| formula | space group | method | result | measured |
|---|---|---|---|---|
| YScNb2Ge2 | No. 99 | optB86b-vdW | E_form -0.67 eV/atom | - |
| L12-ordered CrPt3 | - | PBEsol+SOC | total magnetic moment per atom 0.66 μB per atom | saturation moment per atom 0.545 μB (Cu3Au type, 0 K, ordered state) |